First-principles data

Q: What does PBE0 give for In5AlP4Sb2 [#156] (uniaxial strain ε = +0.75% along [1-100]) (remark: doubtful)?
A: The computed bandgap is 0.35 eV.